Calculated properties

compound, symmetry, case, functional, remark, result
ordered LiBa0.5Sr0.5Sb(01-12) slab, "P-3m1, #164", -, DFT (r2SCAN), -, surface energy 0.63 J/m2
Sc2NiSi6, "Cmmm, #65", -, DFT (r2SCAN), -, shear modulus 80 GPa; Young's modulus 192 GPa
Pd4Ge3As9, R3, -, DFT (r2SCAN), -, bulk modulus 102 GPa
HfNbO3N, P-1, -, DFT (r2SCAN), -, shear modulus 107 GPa; Young's modulus 278 GPa
LuHf2TiRu2Ir2, "R-3m, #166", -, DFT (r2SCAN), the magnetic order is undecided, largest atomic moment 0.13 μB; magnetisation 0.03 T; size of the spin polarisation at Fermi level 29 %; lead of parallel spins over the best other order 0.0 meV per magnetic atom
Ni6Pt5, "P1, #1", -, DFT (r2SCAN), -, net magnetic moment 0.63 μB/atom
TlIn2F7, "C2/m, #12", -, r²SCAN+rVV10, -, shear modulus 29 GPa; Young's modulus 74 GPa
W3PoTe12O48, "P-1, #2", -, r²SCANh, -, volume 11.7 Å³/atom
zinc aluminum telluride, "P-421m, #113", -, DFT (r2SCAN), -, electronic permittivity by r2SCAN 7.32
Lu2AgO3(OH), "P21/m, #11", "(001) facet, against: InP", "band alignment (HSE06, as a correction to r²SCAN)", -, barrier for electrons from InP by HSE06 2.52 eV; barrier for holes from InP by HSE06 0.23 eV; limiting barrier from InP by HSE06 0.23 eV
In5Te6(001) slab, "C2/m, #12", -, r²SCAN+rVV10, -, work function 4.28 eV
Ca3DyS4, "Pmmm, #47", -, DFT (r2SCAN), -, formation energy -2.40 eV/atom
Y8Al16PN23, Pm, -, r²SCANh, -, computed band gap 2.93 eV
ordered ZnGe0.5Si0.5As2, "I-4, #82", -, DFT (r2SCAN), -, binding energy of a hydrogen-like donor 13.8 meV; orbital radius of a hydrogen-like donor 37.7 Å; static permittivity that screens a point charge 13.7
Sr3Al2As4, "C2/c, #15", -, DFT (r2SCAN), -, computed least direct gap 1.54 eV
Sm2TaC2N, P-3m1, -, DFT (r2SCAN), -, formation energy -0.86 eV/atom